{"compound": "BN", "space_group": "P-6m2", "method": "rVV10", "a-axis length [angstrom]": 2.516, "unit cell dimension c [angstrom]": 6.628, "experimental value": "a = 2.504, c = 6.674 Å (α-BN, graphite type)"}
{"compound": "Co4AlLiSe8", "space_group": "F-43m", "method": "PBEsol", "a-axis length [angstrom]": 10.06}